First-principles data

Formula & Symmetry & Theory & Computed direct band gap [eV] & Computed band gap including spin-orbit coupling [eV] & Computed SOC-corrected minimum direct gap [eV] \\
\hline
CsSbBrF3 & P-1 & DFT-HSE06 & 5.03 & 4.81 & 4.95 \\